Simulation summary

r2SCAN+rVV10 run on Ba2Sb (space group No. 139), (0 0 1) facet finished: surface energy σ = 0.45 J/m²
r2SCAN, from the optical spectrum run on Co4Fe5 (space group No. 139) finished: intraband plasma frequency = 6.71 eV
r2SCAN+U run on MoK2F5 (space group No. 15), (1 1 0) facet finished: surface energy σ = 0.36 J/m²
r2SCAN meta-GGA run on Ta4Au2O11 (space group No. 9) finished: mean atomic volume = 12.3 A^3/atom